an extra Cl atom in amorphous W64B20N16, mean over cells / r²SCAN (remark: not checked against measurements; a most stable site has a host atom moved to another place, and a lower one may have been missed; an unconverged hop may be higher; leaves out a cell with no converged saddle; a learned potential made the glass) / zero-point vibrational energy correction to the activation energy of diffusion 0.00 eV